Simulation summary

At the GW (G0W0 from r2SCAN) level, K₂HfCl₂I₄ in C2/m, No. 12 (+2.4% strain applied along the [001] axis) shows a calculated E_gap of 4.39 eV.
At the r2SCAN meta-GGA level, Ba₂TiSnS₆ in R-3, No. 148 shows a calculated E_gap of 0.62 eV.
At the optB88-vdW level, Lu₂Zr₂O₇ in Fd-3m, No. 227 (constrained to the La₂Zr₂O₇ lattice) shows a calculated E_gap of 2.69 eV.
According to B3PW91, CuHgGaTe₃ in Cm, No. 8 has a calculated E_gap of 0.75 eV.
At the SCAN level, ScPtCuIn in F-43m, No. 216 shows a calculated E_gap of 0.00 eV.
According to LC-ωPBE, SrCa₃S₄ in P4/mmm, No. 123 has a calculated E_gap of 8.39 eV.
At the HSE06+D3(BJ) level, Ga6Se5S in P3m1 (+0.8% uniaxial strain along [1-100]) shows a calculated E_gap of 1.71 eV.
At the WC level, KNa₂Hg₃SbP in R3m, No. 160 shows a calculated E_gap of 0.00 eV.
At the B1WC level, Ra₂LaPO₆ in Fm-3m, No. 225 shows a calculated E_gap of 5.88 eV.
According to mBJ, SrPbLaTaO₆ in Cm, No. 8 has a calculated E_gap of 4.24 eV.
At the HISS+SOC level, TiIr₇ in Fm-3m, No. 225 shows a calculated E_gap of 0.00 eV.
At the B1WC level, In4As3P in Cm shows a calculated E_gap of 0.59 eV.
At the rSCAN level, NbGa in Cmcm (-1.5% biaxial strain in the (010) plane) shows a calculated E_gap of 0.00 eV.
According to HSE06 hybrid DFT, CsCuTe in P2₁/m, No. 11 has a calculated E_gap of 2.55 eV.
At the r2SCAN+SOC level, RbK₃Na₂Sb₂ in P3m1, No. 156 shows a calculated E_gap of 0.66 eV.
According to HSE06 hybrid DFT, LaB2C2 in I4/mcm has a calculated E_gap of 0.00 eV.